DFT results

| formula | space group | theory | result |
|---|---|---|---|
| ordered K0.5Li0.5CuSi2O6 | C2/m, #12 | r2SCAN+U | mean specific surface energy of the Wulff polyhedron 0.54 J/m²; surface area fraction of the dominant form on the equilibrium crystal shape 71 %; flatness of the crystal's equilibrium form 4.51; degree of elongation of the equilibrium particle shape 1.17; formation energy E_f of 5 nm NPs -2.283 eV atom⁻¹ |
| Li2Si4O9 | P-1 | r²SCAN | mean specific surface energy of the Wulff polyhedron 0.58 J/m²; surface area fraction of the dominant form on the equilibrium crystal shape 75 %; flatness of the crystal's equilibrium form 5.6; degree of elongation of the equilibrium particle shape 1.08; sphericity of the equilibrium crystal shape 0.57; formation energy E_f of 5 nm NPs -2.790 eV atom⁻¹ |
| ZrSiSe | P4/nmm, #129 | GGA-PBEsol | mean specific surface energy of the Wulff polyhedron 0.65 J/m²; surface area fraction of the dominant form on the equilibrium crystal shape 69 %; flatness of the crystal's equilibrium form 4.74; degree of elongation of the equilibrium particle shape 1; sphericity of the equilibrium crystal shape 0.64; formation energy E_f of 5 nm NPs -1.047 eV atom⁻¹ |
| GeS2 | Fd-3m, #227 | r2SCAN+rVV10 | mean specific surface energy of the Wulff polyhedron 0.32 J/m²; flatness of the crystal's equilibrium form 1; degree of elongation of the equilibrium particle shape 1; sphericity of the equilibrium crystal shape 0.91; formation energy E_f of 5 nm NPs -0.223 eV atom⁻¹ |